Simulation summary

Compound & System & Functional & Remark & Oxygen-17 quadrupolar coupling C_Q [MHz] & Quadrupolar asymmetry \\
\hline
non-crystalline InGaZnO$_4$ formed by cooling at 270 kelvin per picosecond & O atom (bonded to 2 Ga and 1 Zn at 1.85 to 2.03 Å), quenched structure 1, no defects & DFT (r2SCAN) & such values missed their lab check; a learned potential made the glass & 4.77 & 0.24 \\